BaAgBr3 (C2/m)
functional: r²SCAN+rVV10
average electron effective mass: 0.37 m_e

HfTi2Se6 (P-31m)
functional: r²SCAN+rVV10
reflectance at 450 nm: 27 %
reflectance at 550 nm: 37 %
reflectance at 633 nm: 48 %
reflectance at 650 nm: 48 %

YPt2In (P21/m)
functional: r2SCAN
minimum platinum–indium bond distance d_min: 2.76 Å
minimum yttrium–platinum bond distance d_min: 2.97 Å

iron(II) diphosphate (P21/c)
functional: r²SCAN+U
minimum phosphorus–oxygen bond distance d_min: 1.50 Å
minimum iron–oxygen bond distance d_min: 1.97 Å

ytterbium (Im-3m)
functional: r2SCAN
CIELAB lightness L*: 83
colour parameter a*: -2
colour coordinate b*: -2
C*ab: 3

K2MgSnS4 (I-4)
functional: r²SCAN+rVV10
heat of formation: -1.24 eV atom⁻¹

Rb5Cd2Tl11 (Amm2)
functional: r2SCAN
bulk modulus B0: 14 GPa

La2ScPt7P3 (I-4m2)
functional: HSE06
calculated band gap with SOC: 0.00 eV

SnGeS2 (Pmm2)
functional: r2SCAN
ħω_p: 0.75 eV
root-mean-square Fermi velocity: 4.91 ×10⁵ m/s
ρ·λ: 435 ×10⁻¹⁶ Ω m²
ωp,min: 0.65 eV
largest intraband plasma frequency: 0.89 eV
ρλ along the most favorable axis: 336 ×10⁻¹⁶ Ω m²

SrCa2Zn (P4mm)
functional: r2SCAN
bulk modulus B0: 21 GPa

RhPtZn3Sn2 (P63/mmc)
functional: r2SCAN
real part ε1 of the complex permittivity for 633 nm light: -2.2
imaginary part of the dielectric function at 633 nm: 15

Zr6C4P (Cmcm)
functional: r2SCAN
mean atomic volume: 14.9 Å3/atom